Calculated properties

Within DFT-r2SCAN, the (001) surface of Cs₂Se [Pnma, No. 62] (film thickness 16.0 Å) is found to have a ⟨d_NN⟩ of 3.533 Å, an extent of the slab's atomic coordinates along the surface normal of 14.58 Å and a minimum atomic pair distance r_min of 3.466 Å.